Compound, Case, Functional, Remark, In 1s BE shift (initial state only) vs. mean In BE of the defect-free film [eV], "In 1s binding energy shift in the initial-state approximation, relative to the same atom without the defect [eV]"
amorphous In-Zn oxide (In:Zn = 1:2), "In atom (bonded to 6 O; 2.91 Å from the defect) at interstitial H (charge -1; as a hydroxyl; nearest metals Zn at 2.5 Å, Zn at 2.5 Å, Zn at 2.7 Å, In at 2.9 Å and Zn at 3.1 Å)", DFT (r2SCAN), "not checked against measurements; a learned potential made the glass; it may ionize in a larger cell; metals trap two of the electrons, and in HSE06 such forms are almost never as stable as charge +1; includes a lasting rearrangement of the glass; without the cell's charged background, about 0.2 eV higher per unit of positive charge; with the core hole its sign may differ", 0.20, 0.10
non-crystalline InGaZnO4, "In atom (with a share of the trapped electrons; neighbours O at 2.12, 2.15 and 2.19 Å; nearest metal Zn at 2.63 Å; 3.6 Å from the defect) at interstitial H (charge -1; as a hydroxyl; nearest metals Ga at 2.2 Å, Zn at 2.4 Å, Ga at 2.4 Å, In at 2.9 Å and Ga at 3.0 Å)", DFT (r2SCAN), "not checked against measurements; a learned potential made the glass; metals trap two of the electrons, and in HSE06 such forms are almost never as stable as charge +1; includes a lasting rearrangement of the glass; without the cell's charged background, about 0.2 eV higher per unit of positive charge; with the core hole its sign may differ", 0.12, 0.09
a-InGaZnO (In:Ga:Zn = 3:1:2), "In atom (bonded to 5 O; 3.17 Å from the defect) at an O vacancy (charge +2; the missing O was bonded to 2 In and 2 Zn; nearest metals Zn at 2.1 Å, In at 2.4 Å, In at 2.5 Å, Zn at 2.5 Å and In at 3.2 Å)", DFT (r2SCAN), "not checked against measurements; a learned potential made the glass; without the cell's charged background, about 0.2 eV higher per unit of positive charge; with the core hole its sign may differ", 0.48, 0.23
amorphous In-Ga-Zn oxide (In:Ga:Zn = 5:1:3), "In atom (bonded to 5 O; to 6 O without the defect; 2.34 Å from the defect) at an O vacancy (charge 0; the missing O was bonded to 4 In; nearest metals In at 1.8 Å, In at 2.2 Å, In at 2.3 Å, In at 2.5 Å and In at 3.7 Å)", DFT (r2SCAN), not checked against measurements; a learned potential made the glass; with the core hole its sign may differ, 0.07, 0.28
non-crystalline In2O3, "In atom (bonded to 6 O; 3.76 Å from the defect) at an O vacancy holding one H (charge +1; as H on metal; the missing O was bonded to 4 In; nearest metals In at 1.9 Å, In at 2.2 Å, In at 2.3 Å, In at 2.5 Å and In at 3.7 Å)", DFT (r2SCAN), "not checked against measurements; a learned potential made the glass; without the cell's charged background, about 0.2 eV higher per unit of positive charge; with the core hole its sign may differ", 0.08, 0.09
a-InGaZnO (In:Ga:Zn = 3:1:1), "In atom (with a share of the trapped electrons; neighbours O at 2.13, 2.14, 2.34 and 2.39 Å; nearest metal Ga at 2.68 Å; 1.66 Å from the defect) at an O vacancy (charge 0; the missing O was bonded to 1 In and 2 Ga; nearest metals Ga at 1.6 Å, In at 1.7 Å, Ga at 2.4 Å, Zn at 2.6 Å and In at 3.4 Å)", DFT (r2SCAN), not checked against measurements; a learned potential made the glass; with the core hole its sign may differ, 0.26, 0.36
a-InGaZnO (In:Ga:Zn = 4:2:3), "In atom (bonded to 6 O; 3.71 Å from the defect) at an O vacancy holding two H (charge +2; as one H on metal and a hydroxyl; the missing O was bonded to 4 In; nearest metals In at 2.1 Å, In at 2.3 Å, In at 2.6 Å, In at 2.6 Å and In at 3.3 Å)", DFT (r2SCAN), "not checked against measurements; a learned potential made the glass; without the cell's charged background, about 0.2 eV higher per unit of positive charge; with the core hole its sign may differ", 0.19, 0.12
amorphous In-Ga oxide (In:Ga = 3:1), "In atom (bonded to 5 O; 3.66 Å from the defect) at an O vacancy holding one H (charge -1; as H on metal; the missing O was bonded to 1 In and 2 Ga; nearest metals Ga at 1.8 Å, In at 2.0 Å, Ga at 2.7 Å, Ga at 3.0 Å and Ga at 3.5 Å)", DFT (r2SCAN), "not checked against measurements; a learned potential made the glass; it may ionize in a larger cell; metals trap two of the electrons, and in HSE06 such forms are almost never as stable as charge +1; without the cell's charged background, about 0.2 eV higher per unit of positive charge; with the core hole its sign may differ", 0.06, 0.10
a-InGaZnO (In:Ga:Zn = 2:1:1), "In atom (bonded to 5 O and 1 H; to 6 O without the defect; 2.03 Å from the defect) at an O vacancy holding one H (charge -1; as H on metal; the missing O was bonded to 1 In and 2 Ga; nearest metals Ga at 1.8 Å, In at 2.1 Å, Ga at 2.7 Å, In at 3.2 Å and Zn at 3.3 Å)", DFT (r2SCAN), "not checked against measurements; a learned potential made the glass; it may ionize in a larger cell; metals trap two of the electrons, and in HSE06 such forms are almost never as stable as charge +1; includes a lasting rearrangement of the glass; without the cell's charged background, about 0.2 eV higher per unit of positive charge; with the core hole its sign may differ", 0.60, 0.55
a-InGaZnO (In:Ga:Zn = 2:1:2), "In atom (bonded to 5 O; 3.73 Å from the defect) at an O vacancy holding two H (charge +2; as one H on metal and a hydroxyl; the missing O was bonded to 2 In and 2 Zn; nearest metals In at 2.2 Å, In at 2.6 Å, Zn at 2.7 Å, Zn at 3.0 Å and In at 3.8 Å)", DFT (r2SCAN), "not checked against measurements; a learned potential made the glass; the structure isn't a minimum in HSE06; without the cell's charged background, about 0.2 eV higher per unit of positive charge; with the core hole its sign may differ", 0.10, -0.14
a-InGaZnO (In:Ga:Zn = 2:2:1), "In atom (bonded to 4 O; 3.30 Å from the defect) at interstitial H (charge -1; as a hydroxyl; nearest metals Ga at 2.3 Å, In at 2.5 Å, In at 2.7 Å, In at 2.9 Å and Zn at 3.2 Å)", DFT (r2SCAN), "not checked against measurements; a learned potential made the glass; metals trap two of the electrons, and in HSE06 such forms are almost never as stable as charge +1; without the cell's charged background, about 0.2 eV higher per unit of positive charge; with the core hole its sign may differ", 0.36, 0.07
amorphous In-Zn-O with In:Zn = 2:1, "In atom (neighbours O at 2.02, 2.05, 2.09 and 2.13 Å; nearest metal In at 3.22 Å; 2.42 Å from the defect) at an O vacancy (charge +2; the missing O was bonded to 3 In; nearest metals In at 2.2 Å, In at 2.4 Å, In at 2.6 Å, In at 3.2 Å and Zn at 3.3 Å)", DFT (r2SCAN), "not checked against measurements; a learned potential made the glass; without the cell's charged background, about 0.2 eV higher per unit of positive charge; with the core hole its sign may differ", 0.43, 0.54
a-InGaZnO (In:Ga:Zn = 4:1:1), "In atom (bonded to 5 O; 3.08 Å from the defect) at an O vacancy holding two H (charge 0; as two H on metals; the missing O was bonded to 3 In and 1 Ga; nearest metals In at 2.2 Å, In at 2.2 Å, In at 2.2 Å, Ga at 2.3 Å and In at 3.1 Å)", DFT (r2SCAN), not checked against measurements; a learned potential made the glass; with the core hole its sign may differ, -0.07, 0.14
a-InGaZnO (In:Ga:Zn = 10:1:1), "In atom (bonded to 6 O; 3.31 Å from the defect) at an O vacancy (charge +2; the missing O was bonded to 4 In; nearest metals In at 2.1 Å, In at 2.3 Å, In at 2.7 Å, In at 2.9 Å and In at 3.2 Å)", DFT (r2SCAN), "not checked against measurements; a learned potential made the glass; without the cell's charged background, about 0.2 eV higher per unit of positive charge; with the core hole its sign may differ", -0.14, -0.16
amorphous In-Zn-O with In:Zn = 1:1, "In atom (bonded to 5 O and 1 H; to 5 O without the defect; 2.36 Å from the defect) at an O vacancy holding one H (charge +1; as H on metal; the missing O was bonded to 4 In; nearest metals In at 2.1 Å, In at 2.2 Å, In at 2.2 Å, In at 2.4 Å and Zn at 3.5 Å)", DFT (r2SCAN), "not checked against measurements; a learned potential made the glass; without the cell's charged background, about 0.2 eV higher per unit of positive charge; with the core hole its sign may differ", 0.08, 0.28
amorphous In-Ga-O with In:Ga = 1:1, "In atom (bonded to 5 O; to 6 O without the defect; 2.68 Å from the defect) at an O vacancy (charge +2; the missing O was bonded to 4 In; nearest metals In at 2.1 Å, In at 2.2 Å, In at 2.5 Å, In at 2.7 Å and Ga at 3.7 Å)", DFT (r2SCAN), "not checked against measurements; a learned potential made the glass; without the cell's charged background, about 0.2 eV higher per unit of positive charge; with the core hole its sign may differ", 0.60, 0.07
amorphous In-Ga-O with In:Ga = 1:2, "In atom (with a share of the trapped electrons; neighbours O at 2.10, 2.17, 2.18, 2.23 and 2.38 Å; nearest metal Ga at 3.06 Å; 2.55 Å from the defect) at interstitial H (charge -1; as a hydroxyl; nearest metals Ga at 2.5 Å, In at 2.6 Å, Ga at 2.7 Å, In at 2.7 Å and In at 3.5 Å)", DFT (r2SCAN), "not checked against measurements; a learned potential made the glass; metals trap two of the electrons, and in HSE06 such forms are almost never as stable as charge +1; includes a lasting rearrangement of the glass; without the cell's charged background, about 0.2 eV higher per unit of positive charge; with the core hole its sign may differ", 0.07, 0.35